Calculated properties

Calculations on tantalum diffusion along the (20-21)[1-210] symmetric tilt grain boundary in hexagonal close-packed ruthenium with DFT (PBEsol) (remark: the same calculation in r2SCAN missed its lab check) yield a segregation energy relative to the most stable site in bulk Ru (negative = favourable) of -0.57 eV.